When Ti₅Al₁₁ (P4mm, tetragonal) is calculated with r²SCAN, the K0 is 117 GPa. When double perovskite LiSm₂IrO₆ is calculated with r²SCAN, the K0 is 131 GPa. When Ba₃OsN₃ (P6₃/m, hexagonal) is calculated with r²SCAN, the K0 is 55 GPa. When Mo₉Ni₇P₆ (P1̄, triclinic) is calculated with r²SCAN, the K0 is 260 GPa. We ran r²SCAN on Al₂WO₆ (Pbcn, orthorhombic) and found that its K0 is 238 GPa. We ran r2SCAN+rVV10 on InZr₂S₄ (P2/m, monoclinic) and found that its K0 is 38 GPa. When SnGe₇ (P4̄3m, cubic) is calculated with r²SCAN, the K0 is 65 GPa. We ran r²SCAN on Lu₂Zn₁₇ (R3̄m, rhombohedral) and found that its K0 is 98 GPa. We ran r²SCAN on Bi₆CoO₁₂ (P1̄, triclinic) and found that its K0 is 70 GPa. When Hf₃AlO (Cmcm, orthorhombic) is calculated with r²SCAN, the K0 is 159 GPa. When 1:2 ordered perovskite Ba₃CoNb₂O₉ is calculated with r2SCAN+U, the K0 is 147 GPa. When ZrCo₇Pd₂₄ (Pm3̄m, cubic) is calculated with r²SCAN, the K0 is 177 GPa.